When the recoil ejection of HF from the surface of bare amorphous HfO2 plus 10.0 HF/nm² (1.57 eV center-of-mass recoil of HF along the outward normal, with its F atom 1.84 Å below the highest atom and 1 F-Hf bond to the substrate, cell area 1.19 nm², T = 0 K, one trajectory) is calculated with r2SCAN molecular dynamics (remark: may be off, as the trajectory didn't conserve energy well; a learned potential made the glass), the gain in potential energy (at 13.3 fs) is 0.17 eV, the gain in potential energy (at 28.3 fs) is 0.38 eV, the gain in potential energy (at 44.8 fs) is 0.55 eV, the gain in potential energy (at 65.8 fs) is 0.75 eV, the gain in potential energy (at 92.8 fs) is 0.99 eV and the gain in potential energy (at 125.8 fs) is 1.10 eV.